First-principles data

rev-vdW-DF2 predicts that the reaction Ni(CH3C(O)CHC(CH2)O)* → Ni* + CH3C(O)CHC(CH2)O* on Al-terminated NiAl(100) has a Ni–C distance in the transition state, breaking bond of 3.15 angstrom, an absolute value of the transition-state imaginary frequency, frozen slab of 75 cm^-1, a total net Bader charge of the adsorbed species in the TS geometry of -4.34 e and a zero-point vibrational energy correction to the forward reaction barrier of 0.00 eV.